Computed values

| Crystal | Case | Functional | Remark | Result |
|---|---|---|---|---|
| bare TiN(100) | reaction C2H5* → C2H4 + H* at a full inhibitor layer of iodoethane (bound by EtI → C2H5* + I*; 1.7 per nm²), 1.78 nm² cell | transition-state theory on r2SCAN+rVV10 | this method missed its lab check on layers' densities and losses; the loss may only thin the layer | log10 of the site-normalised net rate (s⁻¹) at 150 °C, parallel reactions not considered -2.4; log10 of the site-normalised net rate (s⁻¹) at 250 °C, parallel reactions not considered 1.0; log10 of the site-normalised net rate (s⁻¹) at 350 °C, parallel reactions not considered 3.1; log10 of the site-normalised net rate (s⁻¹) at 450 °C, parallel reactions not considered 4.5 |
| dried a-SiO2 with strained, exposed Si sites and 1.4 free OH/nm² | reaction Ru(EtCp)2 → RuC14H17* + H* (Ru(EtCp)2 = bis(ethylcyclopentadienyl)ruthenium) at a full inhibitor layer of aniline (bound by aniline → C6H6N* + H*; 1.4 per nm²), less one molecule per cell,, 10 Pa gas pressure, 1.45 nm² cell | transition-state theory on ωB97M-V//r2SCAN+rVV10 | not checked against measurements; an unconfirmed saddle; crowded by its periodic images; one patch of a glass that a learned potential made; the slab has a lower form; with estimated vibrations | log10 of the site-normalised net rate (s⁻¹) at 150 °C, parallel reactions not considered -1.3; log10 of the site-normalised net rate (s⁻¹) at 250 °C, parallel reactions not considered -1.7; log10 of the site-normalised net rate (s⁻¹) at 350 °C, parallel reactions not considered -1.9 |
| clean Ru(0001) | reaction Ru(acac)3 → Ru(acac)2* + acac* (Ru(acac)3 = tris(acetylacetonato)ruthenium) at a full inhibitor layer of bis(dimethylamino)dimethylsilane (bound by SiMe2(NMe2)2 → SiC6H17N2* + ½ H2; 1.9 per nm²), 10 Pa gas pressure, 1.57 nm² cell | transition-state theory on rev-vdW-DF2//r2SCAN+rVV10 | not checked against measurements; a structure isn't fully relaxed; a surface atom is drawn up, over an unknown barrier; from a constrained structure, not a true saddle; the final products' energy is unknown; with estimated vibrations | log10 of the site-normalised net rate (s⁻¹) at 150 °C, parallel reactions not considered -63.1; log10 of the site-normalised net rate (s⁻¹) at 250 °C, parallel reactions not considered -52.4; log10 of the site-normalised net rate (s⁻¹) at 350 °C, parallel reactions not considered -45.1 |
| amorphous HfO2 with 6.7 OH per nm², carrying the product of Mo(cht)(CO)3 → Mo(cht)(CO)2* + CO | reaction Mo(cht)(CO)2* + H2 → Mo(cht)(CO)(H2)* + CO (with further changes of bonds), 1.19 nm² cell, gas at 10 Pa | transition-state theory on HSE06-D3(BJ)//r2SCAN+rVV10 | not checked against measurements; a higher saddle may lie on the way; a lower path may exist; one patch of a glass that a learned potential made; other bonds change too; the precursor's own reaction is doubtful; the reference surface relaxed to a lower form; the surface rearranged as it relaxed; with estimated vibrations | log10 of the site-normalised net rate (s⁻¹) at 150 °C, parallel reactions not considered -26.5; log10 of the site-normalised net rate (s⁻¹) at 250 °C, parallel reactions not considered -20.8; log10 of the site-normalised net rate (s⁻¹) at 350 °C, parallel reactions not considered -17.0; log10 of the site-normalised net rate (s⁻¹) at 450 °C, parallel reactions not considered -14.2 |
| bare W(110) | reaction [C4H9S]* + Hf(OiPr)4 → OiPr* + [C4H9S]Hf(OiPr)3 (Hf(OiPr)4 = tetraisopropoxohafnium) at a full inhibitor layer of butanethiol (bound by BuSH → C4H9S* + ½ H2; 6.1 per nm²), 1.48 nm² cell, gas at 10 Pa | transition-state theory on optB88-vdW//r2SCAN+rVV10 | not checked against measurements; a surface atom is drawn up, over an unknown barrier; an inhibitor lifts off the surface, over an unknown barrier; from a constrained structure, not a true saddle; the final products' energy is unknown; with estimated vibrations | log10 of the site-normalised net rate (s⁻¹) at 150 °C, parallel reactions not considered -108.1; log10 of the site-normalised net rate (s⁻¹) at 250 °C, parallel reactions not considered -88.5; log10 of the site-normalised net rate (s⁻¹) at 350 °C, parallel reactions not considered -75.2 |
| clean Cu(111) | reaction C4H11O3Si* + H2O → Si(nBu)(OH)3 + OH* at a full inhibitor layer of butyltrihydroxysilane (bound by Si(nBu)(OH)3 → SiC4H11O3* + ½ H2; 5.4 per nm²), 10 Pa gas pressure, 1.48 nm² cell | transition-state theory on rev-vdW-DF2//r2SCAN+rVV10 | r2SCAN+rVV10 missed its lab check on layers' densities and losses; a higher saddle may lie on the way; a lower path may exist | log10 of the site-normalised net rate (s⁻¹) at 150 °C, parallel reactions not considered -6.3; log10 of the site-normalised net rate (s⁻¹) at 250 °C, parallel reactions not considered -3.5; log10 of the site-normalised net rate (s⁻¹) at 350 °C, parallel reactions not considered -2.5; log10 of the site-normalised net rate (s⁻¹) at 450 °C, parallel reactions not considered -2.0 |